trigonal Sr3Ga3Ge2NbO14 (space group P321, no. 150) was studied in DFT-r2SCAN (remark: doubtful), where its hole effective mass mh* harmonically averaged over directions equals 3.277 mₑ.
Within rev-vdW-DF2, PbZnSSe (space group R3m) is found to have a hole effective mass mh* harmonically averaged over directions of 0.395 mₑ.
Within SG4, tetragonal Nb3ZnIn2 (space group P4/mmm, no. 123) is found to have a cell volume per atom of 17.8 Å^3/atom.
Within PET-MAD-S 1.6 (machine-learned potential), tetragonal Ba3LiMg4 (space group P4/mmm, no. 123) is found to have a second-order elastic constant C44 of 13.21 GPa, a Poisson's ratio (Hill) of 0.259, a polycrystalline longitudinal sound velocity of 3.032 km/s, a transverse acoustic velocity vT in polycrystalline form of 1.730 km/s and a Debye characteristic temperature from elastic data of 172.8 K.
tetragonal Ru2NiSi2 (space group I4mm, no. 107) was studied in DFT-PBEsol, where its cell volume per atom equals 12.0 Å^3/atom.
Within DFT-r2SCAN, trigonal Co3RhNi2 (space group P3m1, no. 156) is found to have a density of states within about 0.2 eV of the Fermi energy of 0.969 states/eV per atom, a spin polarisation near the Fermi level of -69.77 % and a largest on-site spin moment of 1.995 μB.
monoclinic CuV2S6 (space group C2/m, no. 12) was studied in rev-vdW-DF2, where its calculated bandgap equals 0.00 eV.
trigonal In3GaSe4 (space group P3m1, no. 156) (uniaxial strain ε = -1.6% along [11-20]) was studied in rev-vdW-DF2, where its cell volume per atom equals 28.4 Å^3/atom.